Compound	Symmetry	Method	Result
CaAg$_4$ZnIn$_2$	No. 166	r2SCAN meta-GGA	perceptual lightness L* 85; CIE a* 3; b* -3; metric chroma C*$_{ab}$ 5
Sr$_3$Pd$_8$Bi	No. 160	r2SCAN meta-GGA	average volume per atom 20.0 A^3/atom